Computed values

Cd2SSe in I-42d; r2SCAN+D4; volume 26.7 Å³/atom
WMoPt4 in P4/mmm, +0.8% uniaxial strain along [001]; GGA-PBEsol; density of states within about 0.2 eV of the Fermi level 0.687 states/eV per atom; energy relative to the unstrained cell 0.934 meV/atom; uniaxial stress, positive in tension 2.538 GPa